DFT results

## Ba$_2$GeH$_4$ (Fmm2)
DFT-HSE06 results
theoretical E$_g$^dir: 1.20 eV
calculated density: 4.33 g cm⁻³